Calculated properties

an NbOI2-type monolayer of NbOCl2, at +4% strain along the metal-oxygen chain axis with the other axis held, in a form with the cell's two metals shifted opposite ways, on the polar form's lattice; r2SCAN (remark: not checked against measurements); total energy minus that of the polar form 26.60 meV per 8-atom cell
an NbOI2-type monolayer of NbOBr2, in a form with the cell's two metals shifted opposite ways, on its own relaxed lattice; r²SCAN+rVV10 (remark: not checked against measurements); total energy minus that of the polar form 3.78 meV per 8-atom cell
ML NbOI2 (NbOI2 structure), at +2% strain along the metal-oxygen chain axis with the other axis held, in a form with no polar shift, on the polar form's lattice; LDA (remark: not checked against measurements); total energy minus that of the polar form 26.70 meV per 8-atom cell